First-principles data

Within r2SCAN on HSE06 geometries, Os at the Ti position in rutile (O₂Ti) (charge 0, spin 1, about D2h symmetry, nucleus: Ti with 6 O at 1.92 to 1.97 Å, 3.59 Å from the atom with the most spin, mean of 4 alike) (remark: hardly checked against measurements for such a metal; in a test radical the isotropic part was over 25% off the all-electron value) is found to have an isotropic HFCC of titanium-47 of 0.36 MHz and an axial component of the ⁴⁷Ti hyperfine tensor, (A∥ − a_iso)/2 of 0.08 MHz.